Simulation summary

formula & symmetry & functional & calculated band gap [eV] \\
\hline
CeCoIrGe2 & I-4m2 & PBEsol+SOC & 0.0 \\